Calculated properties

compound; space group; system; functional; remark; result
a-InGaZnO4 (low density, 5.53 g/cc); -; Ga atom (bonded to 4 O at 1.80 to 1.90 Å), pristine, quenched model 7; r²SCAN; "such values missed their lab check; a learned potential made the glass"; "quadrupole interaction constant C_Q of the ⁷¹Ga nucleus 33.8 MHz; quadrupolar asymmetry parameter ηQ 0.46"
gas-phase reaction GaMe2(CF3) → GaMe2 + CF3; -; -; r2SCAN-D4//PBE0-D3(BJ); not checked against measurements; BDE at 298 K 295.1 kJ/mol
transition state of the gas-phase protolysis SiH3N(CH3)2 + HCOOH → SiH2(N(CH3)2)(OCHO) + H2; -; reaction path with 2S+1 = 1; ωB97X-D3(BJ); -; "bond-breaking Si···H distance 1.75 angstrom; order of the breaking silicon-hydrogen bond from Mayer analysis 0.42; bond-breaking H···O distance 1.33 angstrom; order of the breaking hydrogen-oxygen bond from Mayer analysis 0.32; r_Si–O (forming bond) 1.93 angstrom; Mayer bond order of the developing silicon–oxygen bond 0.64"
the reaction WCl6* + Si* → WCl5* + SiCl* on Si-terminated tetragonal WSi2(112); -; -; r2SCAN+rVV10//rev-vdW-DF2; this method puts whole depositions too far uphill; reaction energy with each species adsorbed separately -1.08 eV
interstitial H near the interface of SiO2 on Si(001) under 1.5% biaxial tension; -; host a-SiO2, depth from interface 1: 5.5 Å, bonded neighbors: 1 O at q = +1, 1 Si at q = -1; HISS; "one site in one model; a metastable level in HSE06; the same calculation in HSE06 missed its lab check"; trap energy ET − EV for the 0/-1 transition, referenced to the Si valence band 0.28 eV
hydrogen-covered Si0.25Ge0.75 (001) surface with 2×1 periodicity, apart from the reaction site, with in-plane lattice constrained to silicon (ε = −3.0%); -; reaction SiHCl3(g) → SiHCl2* + Cl* (dissociative adsorption) at the two atoms of one dimer (bare Si and bare Si), 2.36 nm² surface cell; HSE06-D3(BJ)//r2SCAN+rVV10; "not checked against measurements; one random arrangement of the alloy"; "precursor-state adsorption energy before reaction (negative = bound) -0.60 eV; energy change on going from the separated reactants to the product -2.65 eV"
aqueous cleavage of the Ge-Si bond of GeH-Si at a corner of a ten-atom cage cut from silicon and capped with H, as on a (111) face, with Si elsewhere (a cluster model of SiGe) by water; -; extra explicit H2O: 3, medium: pure water, mechanism: direct with no adduct, not the lowest path found; ωB97M-V/C-PCM//B3LYP-D4; "this method missed its lab check; ωB97M-V's barriers for Ge and SiGe are far above those from measured etch rates"; activation free energy at 25 °C (largest rise from the reactants or any earlier minimum) 208.9 kJ/mol
polar o-phase HfO2 with Zr on 25% of cation sites, the dopants occupying neighbouring cation planes one after another, perpendicular to the Pca2_1 c axis; -; polarization flipped uniformly in a stress-free Hf24Zr8O64 cell, Pbcm route with oxygen moving to the other side of the cation planes; HSE06 on r2SCAN+rVV10 geometries; not checked against measurements; energy barrier for polarization reversal 191.1 meV per formula unit
a-Ga-Zn-O (cation ratio Ga:Zn = 2:1); -; O atom (bonded to 1 Ga and 2 Zn at 1.85 to 1.90 Å), pristine, quenched model 1; HSE06 on r2SCAN geometries; "such values missed their lab check; a learned potential made the glass"; ¹⁷O quadrupolar coupling constant C_Q 5.29 MHz
bare C54-TiSi2(001); -; "reaction C2H3O2* → C2H3O* + O* at a full inhibitor layer of acetic acid (bound by AcOH → C2H3O2* + H*; 3.2 per nm²), 1.57 nm² cell"; RPBE//r2SCAN+rVV10; "r2SCAN+rVV10 missed its lab check on layers' densities and losses; the products may lie far above their lowest places; the slab has a lower form"; reaction energy with products adsorbed 0.08 eV
reaction Ir(CH2CHCHCH2)Cp(g) + 9 (CH3)2NNH2(g) → Ir(s) + 9 CH3NCH2(g) + 9 HCN(g) + 29/2 H2(g); -; -; ωB97M(2) with measured sublimation enthalpies; the same calculation in ωB97M-V missed its lab check; ΔH_298K for the reaction 10.99 eV
cubic RuAl (ruthenium monoaluminide); Pm-3m, #221; diffusion of interstitial Ar, at 1 bar Ar, assuming a dilute solution and no compound formation; r2SCAN + harmonic transition-state theory; "not checked against measurements; the small cell strains the interstitial, raising its energy; the small cell strains the saddle, raising its energy; the barrier differs much at the rougher settings that chose the path; rough, as the barrier is comparable to kT"; "log10 P (permeability in atoms/m/s, T = 100 °C) -143.5; log10 P (permeability in atoms/m/s, T = 400 °C) -72.7; log10 P (permeability in atoms/m/s, T = 800 °C) -39.8"
amorphous In-Ga-Zn oxide (In:Ga:Zn = 1:3:6); -; Zn atom (bonded to 4 O at 1.91 to 2.05 Å), defect-free, quenched sample 3; r2SCAN with semicore states; "such values missed their lab check; a learned potential made the glass"; ⁶⁷Zn quadrupolar coupling constant C_Q 19.4 MHz
V_O near the interface of m-HfO2 (001) over amorphous SiO2; -; d = 5.9 Å from interface 2 into the monoclinic HfO2 layer, site with 3 Hf nearest neighbours; HSE; "one site in one model; this method missed its lab check"; "vertical level above the valence band of monoclinic HfO2, charge +1 to 0 5.23 eV; E(q = 0, geometry of q = +1) − E(q = 0, relaxed geometry) 1.05 eV; vertical level above the valence band of monoclinic HfO2, charge 0 to +1 3.02 eV; E(q = +1, geometry of q = 0) − E(q = +1, relaxed geometry) 1.16 eV; ΔQ = (Σ mi ΔR_i²)^½ between charge states +1 and 0 3.9 amu^½ Å"
the first intermediate in the aqueous cleavage of the Si-O bond of Si(CH2NH2)(OH)2-OSiH3 (a cluster model of a low-k film or a silane's monolayer) by water (helped by H3PO4); -; "3 further explicit waters, etchant at 1 mol/L, associative path; at this point: adduct"; ωB97M-V/SMD//B3LYP-D4; -; "WBI of the Si–O bond to the leaving group 0.61; IAO charge on the central Si atom 1.79 e; partial charge on the leaving oxygen from intrinsic atomic orbital analysis -1.03 e"
rutile tin(IV) oxide; P4_2/mnm, #136; point defect N_O, lowest formation energy configuration for each q; HSE; "the supercell may bias an open shell's anisotropy; not checked against measurements"; "formation energy change ΔE_form of the defect in charge state 0 for a -1.5% hydrostatic change in cell volume 58 meV; formation energy change ΔE_form of the defect in charge state 0 for a +1.5% hydrostatic change in cell volume -56 meV; formation energy at -2% (001) biaxial strain relative to the unstrained crystal, q = 0 102 meV; formation energy at +2% (001) biaxial strain relative to the unstrained crystal, q = 0 -84 meV; formation energy change ΔE_form of the defect in charge state 0 (uniaxial stress ∥ [100], -1% strain) 9 meV; formation energy change ΔE_form of the defect in charge state 0 (uniaxial stress ∥ [100], +1% strain) -10 meV"
a-Al2O3 (7.2 F/nm²); -; "surface Al atom (bonded to F and 3 O; 1.6 Å below the adsorbate-free surface's top heavy atom) beside intact adsorbed H2S, surface coverage 0.90 nm⁻²"; r2SCAN ΔSCF on r2SCAN+rVV10 geometries; "its lab check passed, but had no case like this; one small patch, and a learned potential made the glass; the surface is metastable, as it has a lower form; its calibration, in a metal, may not carry over; a bond of the surface opens"; Al 2p3/2 XPS binding energy referred to the vacuum level of the surface before adsorption and calibrated to a single measured peak 81.04 eV
P21/c monoclinic phase of ZrO2 with Si dopants on 6.25% of cation sites and Sn co-dopants on 6.25%; -; relaxed lattice parameters and positions (zero stress), one Zr28Si2Sn2O64 SQS, no configurational averaging; r²SCAN; "not checked against measurements; the monoclinic phase is strongly distorted; a more distorted form of the stress-free monoclinic phase is lower"; average high-frequency dielectric constant ε∞ 4.72
CH3N* decomposition to CH2N* + H* on TiSi(210); -; -; non-spin-polarized r2SCAN+rVV10//rev-vdW-DF2 in VASP; "the same calculation in rev-vdW-DF2 missed its lab check; these minima needn't be the lowest"; "forward reaction barrier relative to the local minimum directly before the TS 0.790 eV; reverse barrier from the local minimum just after the transition state 0.143 eV"
wurtzite aluminium nitride; P6_3mc, #186; diffusion of interstitial Zn, path: the lowest for long-range travel within one plane, charge 0; GGA-PBEsol; not checked against measurements; migration barrier Em 0.41 eV
β-Si3N4(0001) bearing 6.0 NH2 groups and 6.0 NH groups per nm²; -; "reaction N-H* + N-SiH3* → (N)2SiH2* + H2 (later ligand exchange; following N-H* + SiH3(NiPr2) → N-SiH3* + HNiPr2; the grafted Si is bonded to one NH of the surface), 1.50 nm² surface cell"; r2SCAN+rVV10; -; "zero-point vibrational energy correction to the barrier height -0.04 eV; ΔE_ZPE of the reaction, with the products at infinite separation -0.20 eV"
4H-carborundum; P6_3mc, #186; Vac_C–B_Si, 4H polytype, charge 0, spin 1/2, on the hexagonal site of C and the quasi-cubic site of Si, about Cs symmetry, nucleus: B with 3 C at 1.63 to 1.64 Å, part of the defect, 3.54 Å from the atom with the most spin; HSE; in a test radical the isotropic part was over 25% off the all-electron value; "isotropic ¹¹B hyperfine coupling constant -0.79 MHz; dipolar hyperfine coupling T of ¹¹B (A∥ = a_iso + 2T) 0.48 MHz"
MoOCl* → MoO* + Cl* on the Si-terminated Mo3Si(110) surface; -; -; harmonic transition-state theory on RPBE//rev-vdW-DF2; -; "lg(k_fwd/s⁻¹) at 200 °C 1.5; lg(k_fwd/s⁻¹) at 300 °C 3.4; lg(k_fwd/s⁻¹) at 400 °C 4.7; log10 of the reverse reaction rate per site in s⁻¹ at unit coverages and 300 °C 9.2"
gaseous MoH2⁻; -; sextet, anion of: molybdenum dihydride; PBE0-D3(BJ)//ωB97X-D3(BJ); the quartet is spin-contaminated, so the true gap may differ much; electronic energy difference E(quartet) − E(sextet) 0.61 eV
bcc W(100) with one adsorbed C atom per cell; -; 161 Å² surface cell; r²SCAN; the bare face reconstructs in this cell; mean W-C nearest-neighbour distance for bonds between added atoms and the substrate 2.19 angstrom
a-HfO2 with an OH site density of 6.7 sites/nm²; -; benzenethiol adsorbed, 1.19 nm² supercell; r2SCAN+rVV10; one patch of a glass that a learned potential made; "minimum interatomic distance between S of the adsorbed molecule and Hf of the substrate surface 3.02 angstrom; net charge of the adsorbed molecule by Bader charge analysis 0.05 e"
Cl⁻ production by DEA to gas-phase TaCl4I with TaCl3I as the neutral fragment; -; -; B2GP-PLYP-D3(BJ)//ωB97X-D3(BJ); not checked against measurements; thermochemical reaction threshold ΔE(0 K) 0.19 eV
SiI3OH(ads) → SiI2OH(ads) + I(ads) on Si-terminated tetragonal MoSi2(112); -; -; rev-vdW-DF2; not checked against measurements; reaction energy with each species adsorbed separately -1.59 eV
reaction 23 Mo(s) + Mo(CH2CHCH2)4(g) → 12 Mo2C(s) + 10 H2(g); -; -; RPBE//rev-vdW-DF2; this method missed its lab check, putting depositions too far uphill; "reaction energy from total electronic energies -4.87 eV; reaction free energy at 200 °C with each gas at 1 bar -12.42 eV; reaction free energy at 300 °C with each gas at 1 bar -13.49 eV; reaction free energy at 400 °C with each gas at 1 bar -14.61 eV"
gaseous BMe2(iPr); -; name: isopropyldimethylborane; binary-encounter-Bethe (BEB) theory on Hartree-Fock orbitals with an ωB97M-V threshold; not checked against measurements; "σ_max (total electron-impact ionization) 16.0 Å²; incident electron energy at maximum ionization cross section 74 eV"
near-interface N-Si2 dangling bond in the Si2N2O/Si(001) system; -; depth 4.7 Å from interface 2 into amorphous Si2N2O, EF at VBM(Si), relative to gas-phase H2 molecules; r²SCAN; "one site in one model; not checked against measurements"; ΔEf (q = -1) from the H-terminated site 2.16 eV
amorphous-phase Ga2O3; -; "O atom (bonded to 3 Ga; 3.15 Å from the defect) at an O vacancy (charge 0; the missing O was bonded to 3 Ga; nearest metals Ga at 1.6 Å, Ga at 1.6 Å, Ga at 3.0 Å, Ga at 3.1 Å and Ga at 3.8 Å)"; r²SCAN; "not checked against measurements; a learned potential made the glass; with the core hole its sign may differ"; "initial-state O 1s binding energy relative to the average for oxygen in the defect-free film 0.10 eV; change in the atom's initial-state O 1s binding energy on introducing the defect 0.07 eV"